{"formula": "Bi4K5", "sg": "#12", "xc": "r2SCAN+rVV10", "density [g/cc]": 4.60, "decomposition energy ΔE_d (compound minus competing phases) [meV atom⁻¹]": 1, "cohesive energy [eV/atom]": 2.13, "total density of states (TDOS) at E_F [per eV per atom]": 0.22}
{"formula": "Cu4MnPd3", "sg": "#71", "xc": "r2SCAN", "density [g/cc]": 9.87, "decomposition energy ΔE_d (compound minus competing phases) [meV atom⁻¹]": 15, "cohesive energy [eV/atom]": 4.11, "total density of states (TDOS) at E_F [per eV per atom]": 0.27}
{"formula": "Al2GaP3", "sg": "#9", "xc": "r2SCAN+rVV10", "density [g/cc]": 2.95, "decomposition energy ΔE_d (compound minus competing phases) [meV atom⁻¹]": 3, "cohesive energy [eV/atom]": 4.18}
{"formula": "uranium mononitride", "sg": "#166", "xc": "r2SCAN", "density [g/cc]": 14.14, "decomposition energy ΔE_d (compound minus competing phases) [meV atom⁻¹]": -113, "cohesive energy [eV/atom]": 6.64, "total density of states (TDOS) at E_F [per eV per atom]": 0.60, "observed": "UN (Fm-3m): density = 14.3 g/cm³ (theoretical density), cohesive energy = 1286 kJ/mol (heats of formation)"}
{"formula": "NaAlTe3", "sg": "P21/c", "xc": "r2SCAN+rVV10", "density [g/cc]": 4.27, "decomposition energy ΔE_d (compound minus competing phases) [meV atom⁻¹]": 67, "cohesive energy [eV/atom]": 3.07}
{"formula": "Ni5Pt4", "sg": "#139", "xc": "r2SCAN+rVV10", "density [g/cc]": 15.58, "decomposition energy ΔE_d (compound minus competing phases) [meV atom⁻¹]": 24, "cohesive energy [eV/atom]": 5.50, "total density of states (TDOS) at E_F [per eV per atom]": 1.19}
{"formula": "ordered Mg0.75Zn0.25Te", "sg": "#215", "xc": "r2SCAN+rVV10", "density [g/cc]": 4.20, "decomposition energy ΔE_d (compound minus competing phases) [meV atom⁻¹]": 15, "cohesive energy [eV/atom]": 3.03}
{"formula": "Ru5PtGa6", "sg": "Immm", "xc": "r2SCAN", "density [g/cc]": 11.38, "decomposition energy ΔE_d (compound minus competing phases) [meV atom⁻¹]": 0, "cohesive energy [eV/atom]": 4.94, "total density of states (TDOS) at E_F [per eV per atom]": 0.50}